DFT results

the product complex of the gas-phase oxygen transfer Rh(acac) + N2O → RhO(acac) + N2, triplet; acac: acetylacetonate
functional: r2SCAN-D4//ωB97X-D3(BJ)
remark: not checked against measurements; a ground state's spin is unsure
enthalpy at 298 K relative to the separated reactants: -326.4 kJ/mol

the reactant complex of the gas-phase ligand exchange HfF4 + SiH3N(CH3)2 → Hf(N(CH3)2)F3 + SiH3F, singlet
functional: PBE0-D3(BJ)//ωB97X-D3(BJ)
remark: not checked against measurements
enthalpy at 298 K relative to the separated reactants: -83.4 kJ/mol

intermediate of the gas-phase reaction Ru(C2H5)Cp(CO)2 + SiCl(OSiH3)3 → RuCpCl(CO)2 + Si(OSiH3)3(CH2CH3), singlet, whose only reacting bonds are the old Ru-C and the new Si-C; second reactant: a molecular model of a chloride; surface modeled: silica
functional: PW6B95-D3(BJ)//ωB97X-D3(BJ)
remark: not checked against measurements
enthalpy at 298 K relative to the separated reactants: 104.8 kJ/mol

reactant complex of the gas-phase ligand exchange Ti(N(CH3)2)3Cp + AlH3 → TiH(N(CH3)2)2Cp + AlH2(N(CH3)2), total electron spin 0
functional: PBE0-D3(BJ)//ωB97X-D3(BJ)
remark: not checked against measurements
enthalpy at 298 K relative to the separated reactants: -123.9 kJ/mol